Calculated properties

Cl diffusion along the Σ13 (431)[-111] symmetric tilt grain boundary in fcc Cu by DFT (PBEsol) (remark: the same calculation in r2SCAN missed its lab check) => migration energy of the Cl–vacancy pair on Cu sites along [-111] 1.27 eV, migration energy of the Cl–vacancy pair on Cu sites along [2-57] 1.27 eV, migration activation energy Em of interstitial(cy) Cl parallel to [2-57] 1.66 eV